Simulation summary

With PBEsol on r2SCAN+rVV10 geometries, we obtain for a perovskite-type SrTiO3/SrHfO3 superlattice with (001) interfaces (3:1 layering, zero stress, Pc, pc axes labelled a ≤ b) (remark: not checked against measurements; its symmetry isn't settled) a site-averaged aa component of the Sr Born effective charge tensor of 2.53 e, an average Born effective charge of Sr along the b axis of 2.53 e, a mean Sr Born charge Z* parallel to the c axis of 2.58 e, a site-averaged aa component of the Ti Born effective charge tensor of 6.63 e, an average Born effective charge of Ti along the b axis of 6.63 e and a mean Ti Born charge Z* parallel to the c axis of 6.60 e.